Calculated properties

r2SCAN+rVV10//rev-vdW-DF2 gives decomposition of adsorbed CH3C(C)OH to adsorbed CH3CC and adsorbed OH on the Ru(0001) surface (remark: the same calculation in rev-vdW-DF2 missed its lab check) an E_a from the adsorbed reactant of 0.58 eV.